Computed values

DD-PBE0 on HSE06 geometries predicts that the Y_Zr–H_i pair in baddeleyite (zirconium oxide) (charge +1, spin 1/2, about C1 symmetry, nucleus: Zr with 7 O at 2.08 to 2.19 Å, 2.08 Å from the atom with the most spin) (remark: a lower, rearranged state exists) has a CQ(⁹¹Zr) of -32.6 MHz and a local spin population from Voronoi analysis of -0.020 electrons.
PBEsol on HSE06 geometries gives Fe_Hf in hafnium zirconate in Pc (polar orthorhombic phase, Hf and Zr in alternate (001) planes, charge +1, spin 5/2, about C1 symmetry, nucleus: Zr with 7 O at 2.03 to 2.25 Å, 3.31 Å from the atom with the most spin) (remark: not checked against measurements; a lower, rearranged state exists; not a gapped ground state in this method) a CQ(⁹¹Zr) of 20.0 MHz.
HSE06 predicts that the Y_Zr–Y_Zr pair in zircon (ZrSiO4) (charge -1, spin 1/2, about Cs symmetry, nucleus: Zr with 8 O at 2.12 to 2.30 Å, 4.1 Å from the atom with the most spin) has a CQ(⁹¹Zr) of -22.9 MHz, a nuclear quadrupole coupling asymmetry η of 0.15 and a local spin population from Voronoi analysis of -0.001 electrons.